Calculated properties

trigonal EuZnAsH in No. 156 by r²SCAN → calculated E_g 0.18 eV
HSCl7 in P-1 by HSE → calculated E_g 3.38 eV
monoclinic C15H10MnO7 in No. 15 by r²SCAN+rVV10 → calculated E_g 1.15 eV
monoclinic calcium gallate in No. 14 by HSE → calculated E_g 4.88 eV
hexagonal SrHf3N4 in No. 194 by r²SCAN → calculated E_g 0.00 eV
rhombohedral ordered Mg0.2Cd0.8Te in No. 160 by HSE → calculated E_g 1.78 eV
cubic Rb2KAlH6 in No. 225 by r²SCAN → calculated E_g 3.50 eV
monoclinic Rb3Pr2HoTe6 in No. 12 by HSE (remark: 4f levels left out) → calculated E_g 1.92 eV
triclinic C10H10Br6N2O2U in No. 2 by HSE → calculated E_g 3.65 eV
tetragonal BiPd2O4 in No. 88 by r²SCAN → calculated E_g 0.00 eV
Cs2RuCl4F2 in I4/mmm by HSE → calculated E_g 2.35 eV
tetragonal Cs4PoS in No. 123 by HSE → calculated E_g 2.32 eV
BiSnMoO6 in P42nm by r²SCAN+U → calculated E_g 1.21 eV
Na2HgSnI6 in R3 by r²SCAN+rVV10 → calculated E_g 1.92 eV
orthorhombic Hf3RuN in No. 63 by r²SCAN → calculated E_g 0.00 eV
orthorhombic Rb2CuTaTe4 in No. 70 by r²SCAN+rVV10 → calculated E_g 1.11 eV
monoclinic ordered La2PTe0.5Se0.5 in No. 10 by r²SCAN+rVV10 → calculated E_g 0.00 eV
monoclinic Rb3LaPu2Te6 in No. 12 by HSE → calculated E_g 2.17 eV
cubic Co7Zn in No. 225 by r²SCAN → calculated E_g 0.00 eV
monoclinic Cs3PmTm2Te6 in No. 12 by HSE (remark: 4f levels left out) → calculated E_g 1.89 eV
tetragonal LaZr2Rh2 in No. 139 by r²SCAN → calculated E_g 0.00 eV
tetragonal ordered SrMg2Ga1.5Al0.5 in No. 115 by r²SCAN → calculated E_g 0.00 eV
MnCu4In in F-43m by r²SCAN → calculated E_g 0.00 eV
rhombohedral LiPuS2 in No. 166 by HSE → calculated E_g 1.34 eV
orthorhombic NaCd2ZnF8 in No. 65 by HSE → calculated E_g 0.93 eV
Zr3Pd4Bi2Sb2 in I-42m by HSE → calculated E_g 0.86 eV
monoclinic calcium thiosilicate in No. 4 by HSE → calculated E_g 3.95 eV
ThNH in F-43m by HSE → calculated E_g 3.42 eV
tetragonal Bi14MoO24 in No. 87 by r²SCAN → calculated E_g 0.27 eV
rhombohedral MnSn3Br8 in No. 166 by r²SCAN+U+rVV10 → calculated E_g 2.52 eV
tetragonal YTiNi2 in No. 123 by r²SCAN → calculated E_g 0.00 eV
monoclinic Nb3CS3 in No. 11 by HSE → calculated E_g 0.00 eV